DFT results

[DFT-r2SCAN] Cu2AuNbSe4 (P-42m): εs = 7.7
[r2SCAN+rVV10] LiBe2(BO3)F2 (Ccc2): εs = 3.2
[DFT-r2SCAN] BaThO3 (Imma): εs = 26.2
[r2SCAN+rVV10] KVTeO6 (Pnma): εs = 32.0
[r2SCAN+rVV10] Rb2LiRhBr6 (P-3m1): εs = 7.4
[DFT-r2SCAN] Tm3ScTe6 (C2/m): εs = 19.2
[r2SCAN+rVV10] TlAgSe (F-43m): εs = 58.2
[DFT-r2SCAN] beta-NbO(PO4) (P2_1/c): εs = 25.5
[DFT-r2SCAN] Cs2Mo3O9(TeO3) (P6_3): εs = 13.2
[r2SCAN+rVV10] LuScW2N6 (Cm): εs = 59.6
[r2SCAN+rVV10] Rb2SbCl5 (I4mm): εs = 6.8
[DFT-r2SCAN] Na3Mg2TaO6 (C2/m): εs = 11.1
[DFT-r2SCAN] CsKLiGaF6 (F-43m): εs = 15.1
[r2SCAN+rVV10] TlSb5S8 (Pc): εs = 41.2
[r2SCAN+rVV10] Y2CI2 (P-3m1): εs = 27.9
[r2SCAN+rVV10] LiSrSb (P6_3/mmc): εs = 20.3
[r2SCAN+rVV10] Ba3Br5F (Amm2): εs = 11.2
[r2SCAN+rVV10] KI3Cl2 (P2_1/m): εs = 7.9
[r2SCAN+D4] TaNbO5 (Cc): εs = 33.4
[DFT-r2SCAN] MgHg2ZnS4 (I-42m): εs = 13.6
[r2SCAN+rVV10] CsPd2Se3 (R-3m): εs = 12.0
[r2SCAN+rVV10] tetragonal TlInTe2: εs = 30.1
[r2SCAN+rVV10] Ra2SrCl6 (P-62m): εs = 8.7
[DFT-HSE06] jeppeite (K2Ti6O13) (C2/m): εs = 34.0
[DFT-r2SCAN] Sr3O2(O2) (Cm): εs = 19.2
[DFT-r2SCAN] TlAgTe (P4/nmm): εs = 28.5
[DFT-r2SCAN] K2Na(IO3)3 (P3c1): εs = 7.5
[DFT-r2SCAN] AlRhO3 (R-3): εs = 11.9
[DFT-r2SCAN] Ba2InSbO6 (Fm-3m): εs = 18.2 [experimental value: Ba2InSbO6 (tetragonal): static permittivity = 15.2 (at 1 MHz)]
[r2SCAN+rVV10] CaIn2P2 (P63/mmc): εs = 16.7
[DFT-r2SCAN] Ca3Sc2Ti3O12 (Ia-3d): εs = 13.3
[r2SCAN+rVV10] RbI2Br (Pnma): εs = 8.3